{"compound": "ordered In0.2Al0.8P(100)", "space_group": "#82", "system": "13.1 Å film", "method": "HSE", "calculated band gap [eV]": 1.30}
{"compound": "Pb5Sn2S5Se2", "space_group": "Cm", "system": "Bi substituting for Pb (site 1 of 5), 1 in 15", "method": "r²SCAN", "lattice constant a [Å]": 7.352, "lattice constant b [Å]": 4.192, "lattice constant c [Å]": 24.56, "mean distance from the doped site to its 6 nearest neighbours [Å]": 2.934, "change in volume per atom [%]": 0.172}